First-principles data

[HSE] Sn3Ge7Si6 (space group Cm, No. 8), Ge_Si× (site 6 of 6), 48 atoms/cell: calculated occupied-unoccupied gap = 0.083 eV
[r2SCAN+rVV10] AuMgF5 (space group P-1, No. 2), Fe_Mg, 1/4 substitution: calculated occupied-unoccupied gap = 0.335 eV